Simulation summary

When La2YS3 in P-3m1 is calculated with DFT (r2SCAN), the La 5d partial density of states at the Fermi level per eV per La atom is 0.83, the La 4f partial density of states at the Fermi level per eV per La atom is 0.21, the Y 4d partial density of states at the Fermi level per eV per Y atom is 0.68 and the S 3p partial density of states at the Fermi level per eV per S atom is 0.067. We ran DFT (r2SCAN) on PtCuAu₂ in No. 99 and found that its computed band gap with SOC is 0.00 eV.